First-principles data

With OFR2, we obtain for Ti₃HfCN₃ (P4/mmm) (+4.5% axial strain along [110] at fixed cross-section) an electronic DOS in a window of about ±0.2 eV centered on the Fermi energy of 0.414 states/eV per atom.
With LDA, we obtain for Pt2Ag3 (I4/mmm) (on the lattice of Pt2Pd3) an electronic DOS in a window of about ±0.2 eV centered on the Fermi energy of 0.452 states/eV per atom.
Calculations on Ca₂LuWO₆ (C2/m) with OFR2 yield an electronic DOS in a window of about ±0.2 eV centered on the Fermi energy of 0.444 states/eV per atom.
With PBEsol, we obtain for LaYP₂ (R3̄m) an electronic DOS in a window of about ±0.2 eV centered on the Fermi energy of 0.123 states/eV per atom.